{"formula": "rhombohedral AlAgTe2", "sg": "R-3m", "case": "bismuth replacing tellurium (BiTe), 1/14 substitution", "xc": "PET-MAD-S 1.6 (machine-learned potential)", "substitution energy [eV]": 1.28}